DFT results

According to DFT (PBE), ruthenium niobium oxide (RuNbO4) in Cmmm, No. 65 has an atomic volume of 11.5 Å³/atom.
At the DFT (PBE) level, C49-titanium disilicide (001) (8.9 Å thick) (remark: doubtful) shows a D(E) averaged from about 0.2 eV below to about 0.2 eV above E_F of 0.353 states/eV per atom.
According to PET-MAD-S 1.6 (machine-learned potential), a neutral W vacancy in MoW2N3 in R32 (24-atom cell, from the pure elements) has a defect formation enthalpy ΔH_f of -2.33 eV.
At the DFT (PBEsol) level, gallium arsenide (110) (6.0 Å thick) shows an electron affinity of 4.86 eV. Experiment gives it an electron affinity of 4.07 eV (single crystal, (110) face, photoelectric threshold minus gap).
At the DFT (PBEsol) level, B1 hafnium nitride (001) (9.1 Å thick) (remark: doubtful: it includes the strain energy of another functional's geometry) shows a surface energy γ of 1.84 J/m2.
At the SevenNet-0 (machine-learned potential) level, Ni2GaBi intermetallic in Pmn21, No. 31 shows an atomic volume of 16.2 Å³/atom.
According to r²SCAN+rVV10, a 2D sheet of chromium silicon telluride in R-3, No. 148 (3L) has a VBM depth below vacuum of 5.27 eV.
According to DFT (PBE), a (001) slab of niobium (approximately 10 Å thick) has a D(E) averaged from about 0.2 eV below to about 0.2 eV above E_F of 1.028 states/eV per atom.
At the WC level, ordered Hf0.5Ti0.5NiSn (110) in Pmn21, No. 31 (3.8 Å thick) (remark: doubtful: it includes the strain energy of another functional's geometry) shows a surface energy γ of 2.05 J/m2.
At the DFT (r2SCAN) level, SrZnNF (100) in P4/nmm, No. 129 (7.3 Å thick) shows a VBM depth below vacuum of 4.63 eV.
At the DFT (PBEsol) level, Mg2ZnCdW4O16 in C2 shows a ρ_calc of 7.413 g/cm3, an average nearest-neighbor distance of 1.889 Å, a unit-cell parameter a of 9.516 Å, a b-axis lattice constant of 11.52 Å, a unit-cell parameter c of 6.834 Å and an interaxial angle β in the conventional cell of 133.2 deg.
According to DFT (LDA), YInO3 in R32 has a formation enthalpy of -2.87 eV per atom.
According to PBE0, the As_i⁰ defect in gallium aluminum arsenide (Ga2AlAs3) in P3m1, No. 156 (simulation box of 24 atoms) (remark: doubtful) has a net spin magnetization integrated over the cell of 1 Bohr magnetons.
According to HSE06@PBE, ordered Ga0.5Al0.5N (010) in Cm, No. 8 (4.8 Å thick) has an electron affinity of 3.58 eV.
According to DFT (PBEsol), the V_O⁰ defect (next to 2 Sc and 1 Sn) in scandium tin oxide (Sc4SnO8) in C2/m, No. 12 (26-atom supercell, elemental reference states) has a defect formation enthalpy ΔH_f of 4.54 eV.
According to PBE+D3(BJ), a 2D sheet of gold(I) iodide in P42/ncm, No. 138 (3L) has an electron affinity of 3.43 eV.